Computed values

[RPBE] isolated Co(ads) at step B (triangular microfacet) of Ni(111) (remark: the adatom is metastable, as it's lower once it enters or rearranges the surface): distance to the nearest Ni atom at the step's foot = 2.34 Å, Bader charge at the step's foot = 0.17 e, magnitude of the Hirshfeld spin moment at the step's foot = 2.12 μB